Computed values

orthorhombic HfSnS<sub>3</sub> (Pnma), temperature: 300, carriers: holes, doping: 19 by r²SCAN => AMSET-calculated p-type mobility at room temperature along the axis with the second-highest mobility 21 cm² V⁻¹ s⁻¹, ratio of POP to total scattering rate for holes in the pristine crystal at room temperature 96 %, hole POP scattering rate at room temperature (undoped crystal) 129.3 per ps, hole drift mobility μ computed using AMSET at a carrier density of 10¹⁹ cm⁻³ and 300 K 15 cm² V⁻¹ s⁻¹, AMSET electrical conductivity at room temperature for a hole concentration of 10¹⁹ cm⁻³ 25 S/cm, AMSET best-axis power factor S²σ at optimal hole doping at room temperature 4.0 μW/(cm K²)
orthorhombic Ta<sub>2</sub>Pd<sub>3</sub>Se<sub>8</sub> (Pbam), temperature: 300, carriers: holes, doping: 19 by r²SCAN => AMSET-calculated p-type mobility at room temperature along the axis with the second-highest mobility 21 cm² V⁻¹ s⁻¹, ratio of POP to total scattering rate for holes in the pristine crystal at room temperature 86 %, hole POP scattering rate at room temperature (undoped crystal) 36.7 per ps, hole drift mobility μ computed using AMSET at a carrier density of 10¹⁹ cm⁻³ and 300 K 13 cm² V⁻¹ s⁻¹, AMSET electrical conductivity at room temperature for a hole concentration of 10¹⁹ cm⁻³ 20 S/cm, AMSET best-axis power factor S²σ at optimal hole doping at room temperature 18.1 μW/(cm K²)